Simulation summary

monoclinic AmSeS (P21/c) by r2SCAN -> shortest Se–Se bond length 2.56 Å, minimum americium–sulfur bond distance d_min 2.83 Å
monoclinic TaWO5 (C2/c) by r2SCAN+U -> absolute local spin moment on W including SOC 0.40 μ_B
rhombohedral Ce2Ni5Zn2 (R-3m) by r2SCAN -> width of the photon-energy range with hyperbolic dispersion 0.00 eV, interband ε2 averaged over 800–2500 nm 54
alpha-TiNBr (Pmmn) by GW (G₀W₀@r2SCAN) -> renormalisation factor Z at the valence-band maximum 0.73, Z(CBM) 0.72
orthorhombic Ti2Fe2Zn (Immm) by r2SCAN -> plasma energy 3.80 eV, √⟨v_F²⟩ 3.13 ×10⁵ m/s, interconnect figure of merit ρλ 11.8 ×10⁻¹⁶ Ω m², minimum plasma frequency 3.22 eV, largest principal plasma frequency 4.33 eV, ρ × λ (best axis) 10.7 ×10⁻¹⁶ Ω m²
monoclinic Ti4Au3Sn2 (C2/m) by r2SCAN -> Vzz(Sn) -20.1 ×10²¹ V/m², asymmetry parameter of the electric field gradient at Sn 0.65
monoclinic C6H4CuN2O10 (C2/c) by r2SCAN+U+rVV10 -> Vzz(Cu) -24.1 ×10²¹ V/m², asymmetry parameter of the electric field gradient at Cu 0.04, size of the Cu NMR quadrupolar coupling CQ 128 MHz, highest ν_NQR(Cu) 64.2 MHz, Vzz(N) -1.94 ×10²¹ V/m², asymmetry parameter of the electric field gradient at N 0.65
rhombohedral LaIrP2 (R-3m), 193Ir Mössbauer parameters by r2SCAN -> Ir isomer shift δ (vs. Ir metal) -0.26 mm/s
orthorhombic LaCrC2 (Amm2) by r2SCAN -> heat of formation -0.17 eV per atom
orthorhombic La2BiAs3 (Imm2) by r2SCAN+rVV10 -> bulk elastic modulus 64 GPa
LaCu2As2O4Te2 (C2/m) by r2SCAN -> CIELAB lightness L* 63, colour parameter a* -2, b* value 1, chroma C* 2
SrCu7Zn5 (Imm2) by r2SCAN -> Vzz(Sr) 3.59 ×10²¹ V/m², asymmetry parameter of the electric field gradient at Sr 0.14, size of the Sr NMR quadrupolar coupling CQ 26.5 MHz, highest ν_NQR(Sr) 4.41 MHz
rhombohedral Tl3La3NpS8 (R-3m) by r2SCAN+rVV10 -> heat of formation -1.74 eV per atom
tetragonal La2MgPd4Si3 (P-4m2) by r2SCAN -> calculated bandgap energy 0.00 eV
tetragonal HfTiNi2Ge4 (P4mm) by r2SCAN -> size of the Ti NMR quadrupolar coupling CQ 9.47 MHz, highest ν_NQR(Ti) 2.03 MHz, Vzz(Ni) 0.80 ×10²¹ V/m², asymmetry parameter of the electric field gradient at Ni 0.40, size of the Ni NMR quadrupolar coupling CQ 3.13 MHz, highest ν_NQR(Ni) 1.61 MHz
orthorhombic LaMgGa (Pnma) by r2SCAN -> Bader volume averaged over La sites 26.6 Å3, Bader volume averaged over Mg sites 9.0 Å3, Bader volume averaged over Ga sites 40.9 Å3
C15H10O2 (P-1) by r2SCAN with spin–orbit coupling -> valence-band spin splitting 0.00 meV, valence-band linear Rashba/Dresselhaus spin-splitting coefficient 0.00 eV Å, conduction-band spin splitting 0.00 meV, spin-splitting parameter α of the conduction band 0.00 eV Å
orthorhombic Ti2TaMo3 (Cmmm) by r2SCAN -> titanium 3d occupation number per atom 2.8, centroid of the occupied Ti 3d PDOS (EF = 0) -1.38 eV, tantalum 5d occupation number per atom 4.0, centroid of the occupied Ta 5d PDOS (EF = 0) -2.07 eV, molybdenum 4d occupation number per atom 5.4, centroid of the occupied Mo 4d PDOS (EF = 0) -1.79 eV
monoclinic Ca4FeO5 (C2/m) by HSE06 -> largest absolute integrated magnetization in any Fe atomic sphere 3.48 μ_B
monoclinic Tl5Br2F3 (C2/m) by r2SCAN+rVV10 shifted to the HSE06 gap -> RI (long-wavelength limit) 2.22, ε_inf 4.94, n at 589 nm 2.35, zero-frequency electronic birefringence Δn(0) 0.042, optical anisotropy Δn (589 nm) 0.048, Abbe value 12
Mn2NiSn3 (Cmmm), 119Sn Mössbauer spectrum by r2SCAN -> ⟨δ⟩ relative to CaSnO3 or SnO2 1.95 mm/s
orthorhombic Au2PbP2 (Cmcm) by r2SCAN -> gold 5d occupation number per atom 9.5, centroid of the occupied Au 5d PDOS (EF = 0) -5.01 eV, lead 6s occupation number per atom 1.9, centroid of the occupied Pb 6s PDOS (EF = 0) -8.32 eV, lead 6p occupation number per atom 2.4, centroid of the occupied Pb 6p PDOS (EF = 0) -2.78 eV
orthorhombic ScZr2Rh (Immm) by r2SCAN -> volume per atom 20.3 Å³ per atom
TbPO4 (I41/amd) by r2SCAN -> n-type DOS effective mass 4.0 m₀, effective DOS Nc (T = 300 K) 2e+20 cm^-3, E_CB2 − E_CB1 0.06 eV, hole eff. mass 3.2 m₀, valence-band density-of-states effective mass 4.3 m₀, effective density of states for holes at room temperature 2.2e+20 cm^-3